Calculated properties

formula & symmetry & system & theory & result \\
\hline
SrGeWO6 & P312 & hole transport & HSE06 + spin-orbit coupling & Seebeck coefficient at 900 K (doping 1e+18 per cm³) 905 μV/K; Seebeck coefficient at 900 K (doping 1e+19 per cm³) 707 μV/K; Seebeck coefficient at 900 K (doping 1e+20 per cm³) 509 μV/K; Seebeck coefficient at 900 K (doping 1e+21 per cm³) 311 μV/K \\
defect chalcopyrite Al2HgS4 & - & - & r²SCAN & largest shear thickness coupling k2 5.1 %; largest clamped film e31f 0.42 C/m²; largest harvesting figure 1.9 GPa \\